NbO₄P (space group #63) by HSE06 => V/N 16.5 Å³/atom